Calculated properties

tetragonal BaSr2Lu2O6 (space group I4/mmm, No. 139) (using the BaSr2Sc2O6 cell parameters) was studied in r²SCAN+D3(BJ)-ATM, where its electron effective mass equals 1.02 electron masses. tetragonal Ni5GaP (space group P4/mmm, No. 123) was studied in PBEsol (remark: without LO-TO splitting), where its highest zone-center phonon equals 408 cm⁻¹.